Calculated properties

trigonal yttrium oxyfluoride, bromine at the fluorine position (Br_F) by DFT-HSE06 (remark: this charge state isn't settled) -> d_min(Br–O), q = +2 1.99 angstrom, Br displacement from the ideal lattice site, charge state +2 1.97 angstrom, d_min(Br–Y), q = 0 2.62 angstrom, Br displacement from the ideal lattice site, charge state 0 0.15 angstrom, d_min(Br–Y), q = -2 2.63 angstrom, Br displacement from the ideal lattice site, charge state -2 0.30 angstrom